Simulation summary

gaseous MoCl4(NMe2), name: tetrachloro(dimethylamido)molybdenum by binary-encounter-Bethe (BEB) theory on Hartree-Fock orbitals with an ωB97M-V threshold (remark: not checked against measurements; Hartree-Fock's electronic state may differ from DFT's) → total ionisation cross section σ_ion for 70 eV electrons 23.6 Å², total ionisation cross section σ_ion for 100 eV electrons 22.9 Å², total ionisation cross section σ_ion for 200 eV electrons 18.1 Å², total ionisation cross section σ_ion for 500 eV electrons 10.5 Å², total ionisation cross section σ_ion for 1000 eV electrons 6.37 Å²
gaseous MgHEt, name: ethylhydridomagnesium by binary-encounter-Bethe (BEB) theory on Hartree-Fock orbitals with an ωB97M-V threshold (remark: not checked against measurements) → total ionisation cross section σ_ion for 70 eV electrons 9.49 Å², total ionisation cross section σ_ion for 100 eV electrons 8.88 Å², total ionisation cross section σ_ion for 200 eV electrons 6.67 Å², total ionisation cross section σ_ion for 500 eV electrons 3.75 Å², total ionisation cross section σ_ion for 1000 eV electrons 2.24 Å²
gaseous Te(iPr)F, name: fluoro(isopropyl)tellurium by binary-encounter-Bethe (BEB) theory on Hartree-Fock orbitals with an ωB97M-V threshold (remark: not checked against measurements) → total ionisation cross section σ_ion for 70 eV electrons 13.3 Å², total ionisation cross section σ_ion for 100 eV electrons 12.9 Å², total ionisation cross section σ_ion for 200 eV electrons 10.2 Å², total ionisation cross section σ_ion for 500 eV electrons 6.00 Å², total ionisation cross section σ_ion for 1000 eV electrons 3.64 Å²
gaseous MoO2(NEt2), name: (diethylamido)dioxomolybdenum by binary-encounter-Bethe (BEB) theory on Hartree-Fock orbitals with an ωB97M-V threshold (remark: not checked against measurements; Hartree-Fock's electronic state may differ from DFT's) → total ionisation cross section σ_ion for 70 eV electrons 18.1 Å², total ionisation cross section σ_ion for 100 eV electrons 18.2 Å², total ionisation cross section σ_ion for 200 eV electrons 15.0 Å², total ionisation cross section σ_ion for 500 eV electrons 9.12 Å², total ionisation cross section σ_ion for 1000 eV electrons 5.60 Å²